compound & symmetry & case & theory & remark & formation energy [eV per atom] & measured \\
\hline
BiTaSe4 & P-6m2 & - & PBE+D3(BJ) & - & -0.32 & - \\
Mn7 Pt15 Zn6 & P-3m1, #164 & - & PBE & - & -0.28 & - \\
VPtAuSi3 & Pmc21 & - & PBE & - & -0.40 & - \\
Al2 Bi2 Ga3 N3 & R3m, #160 & - & MACE-MPA-0 (machine-learned potential) & - & -0.14 & - \\
Cu1 Li2 Na1 Se4 Ti1 & P-42m, #111 & - & rVV10 & doubtful: it includes the strain energy of another functional's geometry & -1.01 & - \\
ordered Sn0.25Ge0.75Se & Pm, #6 & - & LDA & doubtful: it includes the strain energy of another functional's geometry & -0.24 & - \\
ordered Hg0.5Cd0.5S0.5Te0.5 & P3m1, #156 & - & LDA & - & -0.29 & - \\
silver monoiodide (AgI) & - & two-dimensional structure & PBE & - & -0.35 & - \\
I1 Ni2 P1 & P3m1, #156 & - & PBE & doubtful: it includes the strain energy of another functional's geometry & 0.00 & - \\
LaYAl2O6 & P-3m1 & - & optB88-vdW & - & -3.47 & - \\
rock-salt LuSe & Fm-3m & - & BLYP & doubtful: it includes the strain energy of another functional's geometry & -1.46 & - \\
ordered In0.5Ga0.5Te & I222, #23 & - & LDA & - & -0.21 & - \\
HfTe2 & P-3m1 & - & optB88-vdW & - & -0.87 & - \\
Ge1 Hf1 O8 Ti2 & Pmm2, #25 & - & r2SCAN+rVV10 & - & -2.95 & - \\
C4 Hf1 Ta3 & C2/m, #12 & - & MS2 & doubtful: it includes the strain energy of another functional's geometry & -0.71 & - \\
Ge1 Mg1 Ni4 & P-6m2, #187 & - & PET-OMat-S (machine-learned potential) & - & -0.17 & - \\
Co2 Fe1 Mn1 & P4mm, #99 & - & revPBE & doubtful: it includes the strain energy of another functional's geometry & 0.07 & - \\
W3MoSe6Te2 & P-6m2 & - & MACE-MPA-0 (machine-learned potential) & doubtful: it includes the strain energy of another functional's geometry & -0.45 & - \\
Sb2 Se5 Sn2 & Cm, #8 & - & SevenNet-0 (machine-learned potential) & - & -0.32 & Sb2 Se5 Sn2 (phase not stated): formation enthalpy -338.6 kJ/mol (298 K, EMF) \\
Al2 Cu1 Ni1 & P4/mmm, #123 & - & RPBE & doubtful: it includes the strain energy of another functional's geometry & -0.41 & - \\
ordered In0.2Sc0.6Al0.2N & Cm, #8 & - & LDA & doubtful: it includes the strain energy of another functional's geometry & -1.62 & - \\
ordered InP0.5As0.5 & P3m1, #156 & - & LDA & doubtful: it includes the strain energy of another functional's geometry & -0.20 & - \\
WMoSe2Te2 & P3m1 & - & optB88-vdW & doubtful: it includes the strain energy of another functional's geometry & -0.30 & - \\
Hf3 S4 Se2 & P3m1, #156 & - & SCAN & doubtful: it includes the strain energy of another functional's geometry & -1.68 & - \\
Co1 Mn1 Mo1 Sc1 & P4mm, #99 & - & PET-OMat-S (machine-learned potential) & - & -0.06 & - \\
C1 O4 Sn1 & Cc, #9 & - & RPBE & doubtful: it relaxed to a cell whose proportions differ from the given one's by over 8% & -0.97 & - \\
Ge1 Si1 Ti1 V1 & Pmm2, #25 & - & PBEsol & - & -0.42 & - \\
K2Tl3FeO4 & Ibam & - & PBE+U & - & -1.14 & - \\
Zr3SiO8 & Pmmm & - & LDA & doubtful: it includes the strain energy of another functional's geometry & -3.36 & - \\
O12 Se1 W3 & Pmm2, #25 & - & r2SCAN & - & -1.72 & - \\
Cd6S3SeTe2 & P3m1 & - & RPBE & doubtful: it includes the strain energy of another functional's geometry & -0.47 & - \\
ordered PbHf0.5Ti0.5O3 & P4/mmm, #123 & - & PBE & doubtful: it includes the strain energy of another functional's geometry & -2.42 & - \\